Simulation summary

Ba2Ag4SbAs3 (P-4m2), neutral V_Ba, 30-atom supercell
functional: r2SCAN
average displacement of first-nearest-neighbor atoms away from the defect site: -0.037 Å
maximum host-atom displacement Δr_max: 0.171 Å